Simulation summary

ScCd2 (P6/mmm) / BEEF-vdW / DOS near E_F (about ±0.2 eV): 0.833 states/eV per atom / average v_F: 4.525 10⁵ m/s
Mg2YFe2 (I4/mmm) / DFT (r2SCAN) / DOS near E_F (about ±0.2 eV): 0.574 states/eV per atom / spin polarisation of the electronic states near the Fermi level: -22.22 % / maximum site-projected spin moment: 2.473 μ_B
Hf4Fe (I4/m), pressure: 6 GPa / hybrid DFT (HSE06) / DOS near E_F (about ±0.2 eV): 0.779 states/eV per atom / maximum site-projected spin moment: 1.667 μ_B
La2NiP2 (I4/mmm) / HSE12 / DOS near E_F (about ±0.2 eV): 0.112 states/eV per atom
Hf2RhCu3 (P4mm) / DFT-PBEsol / DOS near E_F (about ±0.2 eV): 0.508 states/eV per atom
CsIn5Bi2 (P3m1), at the lattice parameters of CsNa5Bi2 / BLYP / DOS near E_F (about ±0.2 eV): 0.630 states/eV per atom
CaCo2O6 (P-31m) / TASK / DOS near E_F (about ±0.2 eV): 0.532 states/eV per atom / spin polarisation of the electronic states near the Fermi level: -100 % / maximum site-projected spin moment: 1.227 μ_B
AlPtS2 (R-3m) / optB88-vdW / DOS near E_F (about ±0.2 eV): 0.477 states/eV per atom / average v_F: 4.110 10⁵ m/s
AgGeNO (Pmmn) / DFT (r2SCAN) / DOS near E_F (about ±0.2 eV): 0.141 states/eV per atom
SrPbCu2O2S2 (P3m1) / DFT (r2SCAN) / DOS near E_F (about ±0.2 eV): 0.739 states/eV per atom
Ta2Ir (I4/mcm) / SCAN / DOS near E_F (about ±0.2 eV): 0.882 states/eV per atom
RhIn6 (P4/mmm), at the lattice parameters of NiIn6 / DFT (r2SCAN) / DOS near E_F (about ±0.2 eV): 0.492 states/eV per atom
RuRh2Ag (P3m1), at the lattice parameters of RuCo2Ag / DFT (LDA) / DOS near E_F (about ±0.2 eV): 1.221 states/eV per atom / average v_F: 3.318 10⁵ m/s
TiSeTe (P63mc) / DFT (r2SCAN) / DOS near E_F (about ±0.2 eV): 0.388 states/eV per atom
YMgAl (Imma), at the lattice parameters of CaMgAl / HISS / DOS near E_F (about ±0.2 eV): 0.582 states/eV per atom
Hf2ZrSeTe5 (P3m1), at 8 GPa / DFT (LDA) / DOS near E_F (about ±0.2 eV): 0.362 states/eV per atom
PtIn2 (I4/mcm), at the lattice parameters of RhIn2 / DFT-PBEsol (remark: doubtful) / DOS near E_F (about ±0.2 eV): 0.475 states/eV per atom
Nb2TiC3 (Immm) / DFT (r2SCAN) / DOS near E_F (about ±0.2 eV): 0.314 states/eV per atom / orientationally averaged unscreened plasma frequency: 6.234 eV / direction-averaged ρλ: 9.325 10⁻¹⁶ Ω m²
SrLaO4 (Cm), +1.5% (100) biaxial strain / WC (remark: doubtful: the average over energy may be far from the value at the Fermi level itself, and can even change the other way) / DOS near E_F (about ±0.2 eV): 1.120 states/eV per atom
TiMo3 (Immm) / HSE03 / DOS near E_F (about ±0.2 eV): 0.495 states/eV per atom / average v_F: 5.746 10⁵ m/s
TiNbGaAl (Pmmm), -2% (100) biaxial strain / DFT (r2SCAN) / DOS near E_F (about ±0.2 eV): 0.488 states/eV per atom / average v_F: 5.334 10⁵ m/s / energy difference ΔE with respect to the unstrained lattice: 5.989 meV/atom / avg. in-plane stress (+ = tension): -3.490 GPa
WMo2 (P4/nmm), at the lattice parameters of TaMo2 / HISS / DOS near E_F (about ±0.2 eV): 0.409 states/eV per atom
La3ZnGa2 (P4/mmm) / DFT (r2SCAN) / DOS near E_F (about ±0.2 eV): 0.806 states/eV per atom / Hill-averaged shear modulus G_H: 26.41 GPa / VRH-averaged elastic modulus E: 67.82 GPa / elastic stiffness coefficient c11: 73.78 GPa / elastic stiffness coefficient c12: 38.38 GPa / elastic stiffness coefficient c13: 42.36 GPa
TiAg2 (P4/nmm) / vdW-DF-C09 / DOS near E_F (about ±0.2 eV): 0.414 states/eV per atom